Calculated properties

r²SCAN predicts that YBi2O4Cl [P4/mmm, #123] has a field gradient Vzz (O) of 6.50 ×10²¹ V/m², a field gradient's asymmetry (O) of 0.95, a quadrupole coupling size (O) of 4.02 MHz, a highest NQR line (O) of 1.07 MHz, a field gradient Vzz (Cl) of 0.57 ×10²¹ V/m² and a field gradient's asymmetry (Cl) of 0.00.

r²SCAN gives Ti4Pt5Al [P4/mmm, #123] a field gradient Vzz (Al) of -1.59 ×10²¹ V/m², a field gradient's asymmetry (Al) of 0.00, a quadrupole coupling size (Al) of 5.63 MHz and a highest NQR line (Al) of 1.69 MHz.

r²SCAN gives Y5Rh4Si10 [P4/mbm, #127] a field gradient Vzz (Rh) of -2.86 ×10²¹ V/m² and a field gradient's asymmetry (Rh) of 0.42.

r²SCAN predicts that Na2SrMg(PO4)2 [P21/c, #14] has a field gradient Vzz (Sr) of 3.37 ×10²¹ V/m², a field gradient's asymmetry (Sr) of 0.97, a quadrupole coupling size (Sr) of 24.9 MHz and a highest NQR line (Sr) of 3.81 MHz.

r2SCAN+rVV10 predicts that (NH4)2PtCl6 [Fm-3m, #225] has a field gradient Vzz (Cl) of 26.9 ×10²¹ V/m², a field gradient's asymmetry (Cl) of 0.00, a quadrupole coupling size (Cl) of 53.1 MHz and a highest NQR line (Cl) of 26.6 MHz.

r2SCAN+U gives CuSe2O5 [P21/c, #14] a field gradient Vzz (Cu) of -17.1 ×10²¹ V/m², a field gradient's asymmetry (Cu) of 0.25, a quadrupole coupling size (Cu) of 91.1 MHz and a highest NQR line (Cu) of 46.0 MHz.

r²SCAN gives LaScPd2Ge2 [P-3m1, #164] a field gradient Vzz (Ge) of 7.67 ×10²¹ V/m², a field gradient's asymmetry (Ge) of 0.00, a quadrupole coupling size (Ge) of 36.3 MHz and a highest NQR line (Ge) of 6.06 MHz.

r2SCAN+rVV10 predicts that Ba3Au2Bi2 [C2/m, #12] has a field gradient Vzz (Bi) of 76.0 ×10²¹ V/m², a field gradient's asymmetry (Bi) of 0.59, a quadrupole coupling size (Bi) of 775 MHz and a highest NQR line (Bi) of 126 MHz.